K2BiSbS2Te2 (Pm), 1 + 1 superlattice by r2SCAN => theoretical band gap 1.2 eV
CsMnBr3 (P63/mmc) by PBEsol+DMFT (remark: not the ground state) => theoretical band gap 4.3 eV
tetragonal W$_2$RhAg (P4/mmm, #123) by HSE06 => theoretical band gap 0.0 eV
SnAt$_2$, ultrathin sheet, 180°-twisted bilayer, At-on-At stacking by HSE06 => theoretical band gap 1.9 eV
NbZn2Tl (P4/mmm) by revTPSS => theoretical band gap 0.0 eV
orthorhombic TaIrP (Pnma, #62) by HSE06 => theoretical band gap 0.0 eV
tetragonal Hf$_2$Zn (I4/mmm, #139) by HSEsol => theoretical band gap 0.0 eV
hexagonal ScNbC$_2$ (P6$_3$/mmc, #194) by PBEsol => theoretical band gap 0.0 eV
tetragonal SmOBr (samarium oxybromide) (P4/nmm, #129) by HSE06+D3(BJ) (remark: doubtful) => theoretical band gap 3.1 eV
orthorhombic MoCr$_5$AlGa (Pmm2, #25), superlattice, 1/1 stacking by PBEsol => theoretical band gap 0.0 eV
monoclinic Cs$_2$PdBiSb (C2/m, #12), superlattice, 2/2 stacking by PBE0 => theoretical band gap 1.8 eV
TaNbWAl (P4mm), 1 + 1 superlattice by MS-B86bl => theoretical band gap 0.0 eV
rhombohedral CuAgAl$_2$O$_4$ (R$\bar{3}$m, #166), superlattice, 1/1 stacking by r2SCAN0 => theoretical band gap 3.4 eV
orthorhombic TaTiRu$_2$ (Pccm, #49), superlattice, 2/2 stacking by PBEsol => theoretical band gap 0.0 eV
L12 TiIr3 (Pm-3m) by PBEsol+DMFT => theoretical band gap 0.0 eV
wolframite-type manganese molybdate by SCAN (remark: not the ground state) => theoretical band gap 0.6 eV
SiS$_2$ (silicon disulfide), ultrathin sheet, bilayer, one layer rotated by 180°, S over deeper-lying S by HSE12s => theoretical band gap 2.2 eV
LaSc3As2P2 (Cmmm), 1 + 1 superlattice by HSE06 => theoretical band gap 0.0 eV
TiPdAu (Cmme), 2 + 2 superlattice by PBEsol => theoretical band gap 0.0 eV
tetragonal CdTiAl$_2$ (P4/mmm, #123) by mBEEF => theoretical band gap 0.0 eV
orthorhombic AgAsS (Pnma, #62) by PBEsol => theoretical band gap 0.0 eV
orthorhombic Li$_2$Au$_2$SeS (Amm2, #38), superlattice, 1/1 stacking by HSE06 => theoretical band gap 1.8 eV
hexagonal HgAs$_2$ (P6$_3$/mmc, #194) by HSE06 => theoretical band gap 0.0 eV
monoclinic Pb$_3$SnTe$_4$ (C2/m, #12) by LAK => theoretical band gap 0.9 eV
tetragonal Ti$_4$CrMoCo$_2$ (P4/mmm, #123), superlattice, 1/1 stacking by MVS => theoretical band gap 0.0 eV
IrGe (Pnma) by r2SCAN => theoretical band gap 0.0 eV; vs lab value: band gap 0 eV (B13, MnP type, a metal, no gap)
orthorhombic InBAl$_4$P$_2$Sb$_4$ (Pmm2, #25), superlattice, 1/1 stacking by HSE06 => theoretical band gap 0.3 eV
rhombohedral TiPt$_2$Se$_3$S$_3$ (R3, #146), superlattice, 1/1 stacking by HSE06+D3 => theoretical band gap 1.6 eV
CoNiSi2 (P21/m), 2 + 2 superlattice by HSE06 => theoretical band gap 0.0 eV
tetragonal HfNiAuSi$_2$ (I$\bar{4}$m2, #119) by HSE06 => theoretical band gap 0.0 eV
tetragonal ZrNiAuSi$_2$ (I$\bar{4}$m2, #119) by r2SCAN => theoretical band gap 0.0 eV
Rb2Pt3S4 (Fmmm) by GW (G₀W₀@PBE) => theoretical band gap 2.4 eV